| Formula | System | Functional | Remark | Result |
|---|---|---|---|---|
| α-cristobalite SiO2(101) with 4.9 single silanols per nm² | band of the bend of OH bonded to Hf and Si (mixed with the Si-O stretch of O bonded to Hf and Si; 2 modes per cell) at the reacting site after the step O-HfCl3* + MeNH2 → O-HfCl2(NHMe)* + HCl (earlier: HfCl4 binds at O-H and loses Cl as HCl), 1.6 nm² cell | r2SCAN+rVV10 | such values missed their lab check in r2SCAN+rVV10; the product may have lower forms | lowest harmonic normal-mode frequency within the band 1025 cm-1; upper end of the band's harmonic frequency range 1045 cm-1; harmonic frequency ω seen with the IR field perpendicular to the surface plane 1044 cm-1; harmonic frequency for in-plane polarization 1030 cm-1 |
| β-Si3N4(0001) with 6.0 NH2 and 6.0 NH per nm² | band of the rock of NH2 bonded to Si (mixed with the motion of the slab's own bonds; Si-N stretch of NH2 bonded to Si; the higher in wavenumber of 2 such; 5 modes per cell) at the reacting site before the step N-MoF5* + N2H4 → N-MoF4(NHNH2)* + HF (earlier: MoF6 binds at N-H and loses F as HF; one surface proton had also moved), 1.5 nm² cell | r2SCAN+rVV10 | such values missed their lab check in r2SCAN+rVV10 | lowest harmonic normal-mode frequency within the band 848 cm-1; upper end of the band's harmonic frequency range 913 cm-1; harmonic frequency ω seen with the IR field perpendicular to the surface plane 897 cm-1; harmonic frequency for in-plane polarization 868 cm-1 |
| Ru(0001) with 0.25 ML of O in hcp hollows, (2×2) | band of the symmetric N-C stretch of CH3 bonded to N (4 modes per cell) at the reacting site after the step Hf(NMe2)4 → Hf(NMe2)3* + NMe2*, 1.0 nm² cell | r2SCAN+rVV10 | such values missed their lab check in r2SCAN+rVV10; the product may have lower forms | lowest harmonic normal-mode frequency within the band 905 cm-1; upper end of the band's harmonic frequency range 977 cm-1 |